Computed values

compound; symmetry; case; method; remark; result
a-In–Ga–Zn–O with cation ratio In:Ga:Zn = 3:2:1; -; O atom (bonded to 2 In and 1 Ga at 2.00 to 2.18 Å), defect-free, quenched sample 8; HSE06 on r2SCAN geometries; "such values missed their lab check; a learned potential made the glass"; ¹⁷O quadrupole coupling constant (C_Q) 5.18 MHz
CH3CH2NCH2 adsorbed on Al-terminated Ni2Al3(10-11); -; -; rev-vdW-DF2; -; "ΔZPE of adsorption 0.03 eV; q_Bader(ads) -1.56 e; adsorbate-induced work function change, one adsorbate per 1.21 nm² -0.24 eV; ω_max of the adsorbate (harmonic) 3017 cm-1"
amorphous In2O3; -; reaction In-O + HBr → In-Br + H-O of one molecule with one In-O bond, at one 2.19 Å bond picked as typical, with the attacked In bonded to 6 O, and the leaving O to 4 In at angles of 97°, 98° and 99° to the bond, before the molecule comes; r2SCAN+rVV10; a learned potential made the glass; "Bader charge on the attacked In atom 1.93 e; net atomic charge of the leaving O from Bader analysis -1.27 e"
elementary step CH₃OH(ad) → CH₂OH(ad) + H(ad) on acac-modified Rh(111) (ligand density 1.3 nm⁻²); -; 1.57 nm² cell, acac: acetylacetonate; optB88-vdW//rev-vdW-DF2; "the same calculation in rev-vdW-DF2 missed its lab check on clean surfaces' barriers; the clean surface's cell may differ in width"; ΔEa,app (covered − clean), with gas-phase reference states -0.24 eV
single adatom of Mg at a step of type A (square microfacet) on Co(0001); -; -; r2SCAN+rVV10; this method missed its lab check on metal adatoms; Ead at the lower side of the step edge (isolated-atom reference, negative = stable) -2.642 eV
Al2Sc; Fd-3m; free-standing 0.65 nm thick (111) film, 5 atomic layers, both faces Al-terminated and cut 1.64 Å above the next Sc layer, 300 K, current along [1-21]; r²SCAN; "not checked against measurements; very sensitive to the Fermi level"; "ballistic conductance per unit width at E − EF = -0.2 eV 5.59 G₀/nm; ballistic conductance per unit width at E − EF = -0.1 eV 5.67 G₀/nm; ballistic conductance per unit width at E − EF = +0.1 eV 2.55 G₀/nm; ballistic conductance per unit width at E − EF = +0.2 eV 2.76 G₀/nm"
clean Cu(111); -; "surface Cu atom (bonded to 9 Cu, and to C and Co of the adsorbate; 0.1 Å above the adsorbate-free surface's top heavy atom; one of 6 alike) beside reacted Co2(CO)8 (split into 2 × C4CoO4 (on Cu)), coverage 1.14 per nm²"; RPBE ΔSCF on r2SCAN+rVV10 geometries; "its lab check passed, but had no case like this; other products may be lower"; "Cu 2p3/2 binding energy (referenced to the Fermi level, calibrated to one measured line) 933.03 eV; ΔEB(Cu 2p3/2) relative to the substrate line 0.22 eV"
additional C atom in a-Ir₄₅Ta₅₅; -; in one cell, at the highest saddle of the easiest endless path, with nearby atoms Ir 1.99, Ta 2.06, Ta 2.12 Å away; r²SCAN; a learned potential made the glass; "QTAIM charge on C -1.13 e; est. partial vol. of C 7.0 Å3; displacement of the most displaced host atom (Ir) 0.42 Å"
monoclinic hafnia; P2₁/c; complex formed by S at the O position and an O vacancy defect (S_O–v_O), on the O site with 3 Hf neighbours at a mean 2.08 Å and the O site with 3 Hf neighbours at a mean 2.08 Å, net spin 0 μB at charge +2 and 1 μB at charge +1, in a metastable form at charge +1; DD-r2SCAN; "it has rearranged away from the named sites; the host also self-traps holes; such values missed their lab check"; "vertical optical emission energy, defect to valence band, charge +1 before capture 3.56 eV; optical ionization energy (vertical) for hole detrapping from charge +2 5.84 eV"
lone cesium atom on a free-standing one-layer GaSe membrane with one missing Se atom in the top face; -; -; RPBE on r2SCAN+rVV10 geometries; the same calculation in r2SCAN+rVV10 missed its lab check; "E_sheet + E_free atom − E_sheet+atom at the most stable site 1.87 eV; energy of the lowest-energy site referenced to the adatom on the pristine sheet -0.95 eV"
saddle point for the gas-phase Co(CH₂CHCH₂)(CO)₃ + BCl₃ → CoCl(CO)₃ + BCl₂CH₂CHCH₂ ligand-exchange reaction; -; singlet path, step 2 of 2; ωB97X-V; -; "modulus of the imaginary frequency ω‡ 44 cm-1; Hirshfeld charge of the first reactant fragment 0.22 e"
H₃O⁺-mediated Ge–O bond hydrolysis in Ge(OH)₃–OGe(OH)₃ (GeO₂ cluster model) in aqueous solution; -; 4 further explicit waters, etchant at 1 mol/L, associative path; r2SCAN-D4/SMD//B3LYP-D4; "this method missed its lab check; probably too high, as the hydronium must stay beside the bond"; ΔG(separated reactants → product complex) at 25 °C 20.8 kJ mol⁻¹